{"compound": "amorphous InGaZnO4 with a low mass density of 5.24 g cm⁻³", "system": "Ga atom (neighbours O at 1.82, 1.83 and 1.85 Å; H at 1.59 Å; nearest metal Zn at 2.86 Å; 1.59 Å from the defect) at an O vacancy with one H 2.5 Å away (charge -1; as H on metal; the missing O was bonded to 1 In and 2 Zn; the metals nearest to the vacant site are Zn at 1.2 Å, In at 1.9 Å, Zn at 2.8 Å, Ga at 3.1 Å and Ga at 3.4 Å)", "method": "HSE06 ΔSCF on r²SCAN geometries", "remark": "not checked against measurements; a learned potential made the glass; metals trap two of the electrons, and in HSE06 such forms are almost never as stable as charge +1; without the cell's charged background, about 0.2 eV higher per unit of positive charge", "Ga 2p XPS binding energy shift vs. the mean over Ga atoms in the defect-free film [eV]": -0.26}
{"compound": "otherwise clean Si(111)-2×2 with adatoms", "system": "reaction F* + H* → HF(g) (recombinative desorption) at an adatom and the nearest rest atom (Si-F and Ge-H), 1.54 nm² cell", "method": "r²SCAN+rVV10", "remark": "not checked against measurements", "reaction energy to the separated products [eV]": 2.51, "reaction energy with products still adsorbed [eV]": 2.16, "E_des (product) [eV]": 0.35}
{"compound": "wurtzite AlN", "space_group": "#186", "system": "beryllium–zinc complex (Be_{Al}–Zn_{Al}), charge +1, spin 3/2, about Cs symmetry, nucleus: N with 3 Al at 1.90 to 1.93 Å and 1 Zn at 2.11 Å, 5.29 Å from the atom with the most spin", "method": "PBEsol on HSE06 geometries", "remark": "a lower, rearranged state exists; a state with opposed spins is lower; the ground state is unsure; not a gapped ground state in this method", "isotropic part of the nitrogen-14 hyperfine tensor [MHz]": 2.97, "¹⁴N anisotropic hyperfine constant b (A∥ = a + 2b) [MHz]": 5.58, "¹⁴N nuclear quadrupole coupling constant [MHz]": 3.48, "integrated spin magnetization in the atom's Voronoi volume [electrons]": 0.381}
{"compound": "adsorbate-free monoclinic HfO2(-111) surface", "system": "ordered monolayer of the carboxylic acid C12H25NO2 (R-COOH → RCOO* + H*, R = 11-aminoundecyl, H* on a surface anion)", "method": "r²SCAN+rVV10 on rev-vdW-DF2 geometries", "remark": "not checked against measurements; a small difference, which magnifies errors", "differential reaction energy per molecule from 2.29 to 4.58 molecules/nm² (negative = favorable) [eV]": -2.9}
{"compound": "Si–N bond cleavage in the silicon nitride cluster model Si(NH2)F2-N(SiH3)2 by HF with HCl in aqueous solution", "system": "3 extra explicit H2O, [preassociated etchant] = 1 M, associative mechanism", "method": "PBE0-D3(BJ)/SMD//B3LYP-D4", "remark": "this method missed its lab check", "ΔG(separated reactants → reactant complex) at 25 °C [kJ mol⁻¹]": 14.4, "ΔG(INT1, adduct) at 25 °C relative to separated reactants [kJ mol⁻¹]": -33.6, "ΔG(TS2, Si–O formation + H transfer) vs. separated reactants at 25 °C [kJ mol⁻¹]": -22.2, "ΔG of the second intermediate vs. separated reactants (adduct, 25 °C) [kJ mol⁻¹]": -26.6, "G_rel of the 3rd intermediate (adduct, T = 25 °C, zero at isolated reactants) [kJ mol⁻¹]": -75.4, "fourth transition-state free energy with respect to infinitely separated reactants (hydrogen transfer, 25 °C) [kJ mol⁻¹]": -61.3}
{"compound": "α-cristobalite SiO2(101) surface with 4.9 single silanols/nm²", "system": "etch step (*O)2SiF2 + HCl(g) + NH3(g) → (*O)SiClF2 + *OH + NH3(g) (HCl breaking the Si-O back bond, with NH3 as the proton's relay; once the site has reacted with 1 HF), 1.63 nm² surface cell", "method": "r²SCAN+rVV10", "remark": "the saddle covers only a later part of the step", "vibrational zero-point correction to the saddle-point energy relative to the infinitely separated reactants [eV]": 0.19}
{"compound": "gaseous RuCl2(CO)4", "system": "name: tetracarbonyldichlororuthenium", "method": "G0W0@ωB97X-D3(BJ)//ωB97X-D3(BJ)", "remark": "not checked against measurements", "binding energy of occupied level 7, counted from the highest, with levels of like energy grouped [eV]": 11.8, "binding energy of occupied level 8, counted from the highest, with levels of like energy grouped [eV]": 12.0, "binding energy of occupied level 9, counted from the highest, with levels of like energy grouped [eV]": 12.2, "binding energy of occupied level 10, counted from the highest, with levels of like energy grouped [eV]": 15.8, "binding energy of occupied level 11, counted from the highest, with levels of like energy grouped [eV]": 17.2, "binding energy of occupied level 12, counted from the highest, with levels of like energy grouped [eV]": 17.6}
{"compound": "reaction Cu(CH3N(CH3)CH2C(CH3)O)* → Cu* + CH3N(CH3)CH2C(CH3)O* on Al/Cu-terminated η2-CuAl(001) (axes b < c < a)", "method": "optB88-vdW//rev-vdW-DF2", "remark": "this method puts whole depositions too far uphill", "reaction energy for separately adsorbed reactants and products [eV]": -0.20}
{"compound": "formation of MoI3 and CH3I from MoI4 and CH3 via gas-phase abstraction", "method": "ωB97X-D3(BJ)", "distance between the Mo and I atoms of the reacting bond in the first reactant [angstrom]": 2.53, "first-reactant Mayer bond order for the Mo–I bond that undergoes reaction": 1.28, "net charge on the Mo atom in reactant 1 by Hirshfeld partitioning [e]": 0.34}
{"compound": "Ag substituted for one Si atom in the top plane of the Si-terminated C49-TiSi2(021) surface", "system": "axis setting a < c < b", "method": "RPBE on rescaled rev-vdW-DF2 geometries", "remark": "the same calculation in rev-vdW-DF2 missed its lab check on pure metals; the real surface would probably be partly covered by its own adatoms", "formation energy of substitutional Ag on the Si site (referenced to the elemental solids) [eV]": 0.30, "segregation energy relative to the equivalent site 5.4 Å below the surface (negative if this site is favored) [eV]": -1.37}
{"compound": "structurally distorted (100)-oriented cubic TaN with a bare surface", "system": "intact adsorbed MeSH, surface coverage 0.65 nm⁻²", "method": "r²SCAN on r²SCAN+rVV10 geometries", "remark": "the thin slab distorts; the surface is metastable, as it has a lower form", "electron work function (EWF) with adsorbate [eV]": 2.90}
{"compound": "a-Ga-Zn-O (cation ratio Ga:Zn = 1:1)", "system": "Ga atom (bonded to 5 O; 2.46 Å from the defect) at interstitial H (charge -1; as a hydroxyl; nearest metals Zn at 2.2 Å, Zn at 2.4 Å, Ga at 2.5 Å, Ga at 3.0 Å and Ga at 3.0 Å)", "method": "HSE06 on r²SCAN geometries", "remark": "such values missed their lab check; a learned potential made the glass; metals trap two of the electrons; includes a lasting rearrangement of the glass", "⁷¹Ga quadrupolar coupling constant C_Q [MHz]": 24.7}
{"compound": "(10-10)-oriented β-Si3N4 with surface concentrations of 4.5 × 10¹⁴ NH2/cm² and 4.5 × 10¹⁴ NH/cm²", "system": "O atom (in O2; bonded to O; accepting an H bond from N) of reacted O3 (split into H2NO (with NH2 from the slab, with no bond to the surface) and O2 (on Si)), surface coverage 0.76 nm⁻²", "method": "PBEsol ΔSCF on r²SCAN+rVV10 geometries", "remark": "not checked against measurements; other products may be lower; less sure, as electrons probably drifted into a level that the hole pulls down", "O 1s XPS binding-energy shift relative to O bonded to 2 O in O3 gas [eV]": -10.78}
{"compound": "SiCl4 on silicon-terminated CoSi2(111) with a pre-existing acetylacetonate (acac) coverage of 3.4 per nm²", "system": "1.49 nm² cell, acac: acetylacetonate", "method": "rev-vdW-DF2", "remark": "the surface itself rearranges; the layer rearranges into a lower form than its reference; the layer has a lower arrangement that the search missed", "intra-adsorbate Cl–Si bond length [angstrom]": 2.04}
{"compound": "CdSe", "space_group": "#216", "system": "(111)[11-2] shear loading, all other σij = 0", "method": "DFT-r2SCAN", "effective elastic constant of the slowest sound wave at shear strain γ = 42% [GPa]": 1.6}
{"compound": "loss of one O atom from adsorbed HCO to the Al/Ru-terminated RuAl(110) surface, leaving CH* and O*", "method": "harmonic transition-state theory on RPBE//rev-vdW-DF2", "log10 kf(200 °C) in s⁻¹": 7.2, "log10 kf(300 °C) in s⁻¹": 8.2, "log10 kf(400 °C) in s⁻¹": 9.0, "log10 of the site-normalized backward rate constant in s⁻¹ at unit coverages, 300 °C": 1.3}